Formula  Space group  System  Functional  Remark  Result
TlCuBiCl6  C2  (100) surface, 10.4 Å film  r²SCAN+rVV10  -  largest atomic spin magnetic moment 0.584 Bohr magnetons
Mn2As2O7  C2/m  (110) surface, 15.7 Å film  PBEsol+SOC  not the ground state  largest atomic spin magnetic moment 4.507 Bohr magnetons; maximum absolute local orbital moment 0.001 Bohr magnetons
NiC2N2Se2  C2/m, No. 12  -  HSEsol  -  largest atomic spin magnetic moment 1.508 Bohr magnetons
M-type GdTaO4  C2/c  -  PBEsol+SOC  -  largest atomic spin magnetic moment 6.743 Bohr magnetons; maximum absolute local orbital moment 0.015 Bohr magnetons
MnCl2Br2  P-1, No. 2  -  rVV10  -  largest atomic spin magnetic moment 2.715 Bohr magnetons
chalcopyrite ZnGeP2  I-42d, No. 122  Nb-for-Zn substitution, 1/8 substitution  r²SCAN  -  largest atomic spin magnetic moment 0.615 Bohr magnetons
TlCdCrCl6  P312, No. 149  -  PBEsol  -  largest atomic spin magnetic moment 2.725 Bohr magnetons
Mg2Si  Fm-3m, No. 225  Se-for-Si substitution, 1/16 substitution  PBEsol+D3(BJ)  -  largest atomic spin magnetic moment 0.000 Bohr magnetons
FeF2 (110) surface  C2/m, No. 12  thickness t = 3.7 Å  r²SCAN  not the ground state  largest atomic spin magnetic moment 3.892 Bohr magnetons
Sc3VO6  R-3  -  AM05  -  largest atomic spin magnetic moment 1.794 Bohr magnetons
GdBiO3  Cm, No. 8  -  r²SCAN  -  largest atomic spin magnetic moment 6.906 Bohr magnetons
Sr4MoAlO8  Cmmm, No. 65  neutral interstitial Mo, simulation box of 28 atoms  r²SCAN  doubtful: differences from other cells or methods may come from unequal k-meshes, smearings or other settings  largest atomic spin magnetic moment 2.168 Bohr magnetons
Gd3FeAlS7  P63, No. 173  -  ωB97X  -  largest atomic spin magnetic moment 6.846 Bohr magnetons
Na2US3 (010) surface  C2/m, No. 12  thickness t = 5.9 Å  HISS  -  largest atomic spin magnetic moment 1.851 Bohr magnetons
Pu4SO3F4  I-42m, No. 121  -  r²SCAN  -  largest atomic spin magnetic moment 4.999 Bohr magnetons
ZnVO3  Cmcm, No. 63  -  LDA  -  largest atomic spin magnetic moment 1.101 Bohr magnetons